Simulation summary

Task: estimate the r2SCAN result for K2Be5H12 in P1.
Answer: formation enthalpy -0.20 eV atom⁻¹